DFT results

Crystal, Space group, System, Theory, Remark, Result
InV2N, No. 194, -, PBEsol, -, bulk modulus 173 GPa
PbRbK3P2, No. 160, -, rSCAN, -, calculated band gap 0.00 eV
MoLiPO, No. 51, biaxially strained by +2.4% in the (100) plane, revTPSS, -, density of states within about 0.2 eV of the Fermi level 0.642 states/eV per atom
pyrite-type GeN2, Pa-3, -1% uniaxial strain along [111], evGW@r2SCAN, -, calculated smallest direct gap 5.059 eV; median energy of the optical transitions 10.64 eV
Mn6Te5S, R3, +1.6% uniaxial strain along [11-20], PET-OMat-S (machine-learned potential), doubtful: it relaxed to a cell whose proportions differ from the given one's by over 8%, "energy relative to the unstrained cell 0.965 meV/atom; uniaxial stress, positive in tension 0.887 GPa"
Pd4Pt3Co, No. 12, -, SevenNet-l3i5 (machine-learned potential), -, bulk modulus 197 GPa
FePtCuNi2, Pm, Pm order with 47% unlike pairs, r²SCAN, doubtful: it includes the strain energy of another functional's geometry, formation energy 0.02 eV per atom
Co2Ni3, No. 65, cell parameters taken from Rh3Co2, HSE06, doubtful: the cell isn't fully relaxed, net magnetic moment 1.36 μB per atom
BeHgGe2P4, I-4, -, r²SCAN, doubtful, mean electron effective mass 0.28 electron masses
Y2La2O4I3Br, No. 107, -, rev-vdW-DF2, -, formation energy -3.09 eV per atom
SnGaIrCa, No. 36, at p = 1 GPa, HSE06, -, calculated band gap 0.00 eV
GaCuMg2Se4, No. 82, -, r2SCAN+D3(BJ), -, formation energy -0.99 eV per atom
Ba3Bi4O9, R32, -, evGW0@r2SCAN, -, calculated band gap 2.28 eV
Ga2Cr5C3, No. 166, -, MACE-MPA-0 (machine-learned potential), -, volume 10.6 Å³ per atom
NiCoGeSi, No. 6, "+1% biaxial strain in (001), no Poisson relaxation", PBEsol, -, "density of states within about 0.2 eV of the Fermi level 0.359 states/eV per atom; energy relative to the unstrained cell 3.156 meV/atom; mean in-plane stress, positive in tension 4.093 GPa"
Co6Rh, No. 12, -, PET-OMat-S (machine-learned potential), -, formation energy 0.04 eV per atom
NbIrCu4, F-43m, -, MS1, -, volume 12.4 Å³ per atom
Li2Mg2Sr3As4, No. 164, -, PET-OMat-S+D3(BJ) (machine-learned potential), -, formation energy -1.02 eV per atom
InTi3Bi5, P6/mmm, -, r²SCAN, -, lattice constant a 5.752 Å; lattice constant c 9.027 Å; density 8.369 g/cm³; mean distance to the nearest neighbour 3.037 Å
VCu2SeS3, No. 8, -, rev-vdW-DF2, -, volume 21.1 Å³ per atom
HgCd4S4Te, No. 8, biaxially strained by +1.6% in the (001) plane, HSE06, -, volume 27.7 Å³ per atom
SrLu2HfO6, R-3, +2% biaxial strain in the (0001) plane, r²SCAN, doubtful, hole mass (harmonic mean over directions) 1.702 m_e
Cs2SiF2Br2Cl2, No. 69, -, PET-MAD-S 1.6 (machine-learned potential), -, formation energy -2.24 eV per atom
Pd12CuSn3, P4/mmm, -, PBEsol, "doubtful: the average over energy may be far from the value at the Fermi level itself, and can even change the other way", density of states within about 0.4 eV of the Fermi level 0.718 states/eV per atom